Computed values

MnCr₂Se₃S (Cm) (at 600 K) was studied in r²SCAN, where its a-axis phonon thermal conductivity κph equals 1.4 W/m-K, its LTC along the b-axis equals 3.0 W/m-K and its c-axis lattice thermal conductivity equals 1.9 W/m-K.